revPBE+D3 gives InBPAs [R3m] a DOS near EF (about ±0.2 eV) of 0.216 states/eV per atom and an average vF of 4.027 10⁵ m/s.

PBE0@PBE gives LaAlO3 [P3m1] a computed VBM–CBM gap of 4.21 eV. In the lab, LaAlO3 (amorphous) shows a band gap of 5.6 eV.